When the (113) Nb3Ru4Zn surface (space group No. 123) is calculated with r2SCAN, the γ_surf is 2.46 J/m2.
When the (102) surface of RbKCO3 (space group P21/c) is calculated with r2SCAN, the γ_surf is 0.30 J/m2.
When the (110) surface of SrCa2Ti2O7 (space group I4/mmm) is calculated with r2SCAN, the γ_surf is 1.09 J/m2.
When the (20-21) Sc2Pd3Ag3 surface (space group No. 194) is calculated with r2SCAN, the γ_surf is 1.29 J/m2.
We ran r2SCAN on the (010) Pt5Ge2 surface (space group No. 15) and found that its γ_surf is 1.35 J/m2.
We ran r2SCAN on the (100) Nb4Ge2C surface (space group No. 227) and found that its γ_surf is 2.17 J/m2.
We ran r2SCAN on the (0001) surface of Nb6Zn7 (space group R-3m) and found that its γ_surf is 2.12 J/m2.
We ran r2SCAN on the (105) Hf5MnRu4 surface (space group No. 123) and found that its γ_surf is 2.29 J/m2.
We ran r2SCAN on the (010) Ag2PbP2O7 surface (space group No. 2) (remark: perhaps lowered by a distortion) and found that its γ_surf is 0.38 J/m2.
We ran r2SCAN+rVV10 on the (001) Cu6TaNbTe8 surface (space group No. 115) and found that its γ_surf is 0.55 J/m2.
When the (10-10) Ti4CuO2 surface (space group No. 164) is calculated with r2SCAN, the γ_surf is 1.97 J/m2.
When the (10-10) Lu4AlN3 surface (space group No. 194) is calculated with r2SCAN+rVV10, the γ_surf is 1.65 J/m2.
We ran r2SCAN on the (0001) Nd5Se4 surface (space group No. 166) and found that its γ_surf is 0.79 J/m2.
When the (101) surface of Lu7Bi8ScO32 (space group I222) is calculated with r2SCAN (remark: may be polar), the γ_surf is 1.14 J/m2.
When the (111) Hf4AlP surface (space group No. 97) is calculated with r2SCAN+rVV10, the γ_surf is 2.45 J/m2.
We ran r2SCAN+rVV10 on the (031) surface of NbV3C2 (space group Imma) and found that its γ_surf is 3.13 J/m2.
We ran r2SCAN on the (110) surface of RaPbCl2F2 (space group P4mm) and found that its γ_surf is 0.35 J/m2.
When the (213) surface of stannite Cu2HgGeTe4 (space group I-42m) is calculated with r2SCAN+rVV10, the γ_surf is 0.50 J/m2.
When the (10-14) Mo3N2 surface (space group No. 166) is calculated with r2SCAN+rVV10, the γ_surf is 3.14 J/m2.
When the (100) surface of NiRhSb6 (space group C2/m) (no spin) is calculated with PBEsol, the γ_surf is 0.73 J/m2.
We ran r2SCAN on the (310) Na2CuTaSe4 surface (space group No. 111) (remark: perhaps lowered by a distortion) and found that its γ_surf is 0.28 J/m2.
We ran r2SCAN on the (0001) Zn2Ti3O8 surface (space group No. 186) (remark: may be polar) and found that its γ_surf is 0.89 J/m2.
We ran r2SCAN on the (1-10) YIn24Al7N32 surface (space group No. 1) and found that its γ_surf is 1.55 J/m2.
When the (221) L21 ScNi2In surface (no spin) is calculated with r2SCAN, the γ_surf is 1.65 J/m2.